Calculated properties

Compound & System & Method & Shortest bond length of Ta at its most favourable position at the domain wall [Å] & Bader charge of Ta at its most stable site at the domain wall [e] & Shortest bond length of N at its most favourable position at the domain wall [Å] & Bader charge of N at its most stable site at the domain wall [e] & Shortest bond length of Ta in the energetically favoured domain [Å] & Ta Bader charge in the more stable domain [e] \\
\hline
Ta in place of Hf paired with N in place of O at the 180° domain wall on (010) in polar orthorhombic (Pca21) HfO2 & with the tetragonal pattern kept and the polar layers in register, charge 0, defect at (0, 0, 0) and (0.25, -0.25, 0.25) of the non-polar parent's cell, 3-fold O site, one defect per 53 Å² of wall & r2SCAN+rVV10 & 1.93 & 2.94 & 1.95 & -1.66 & 1.91 & 2.92 \\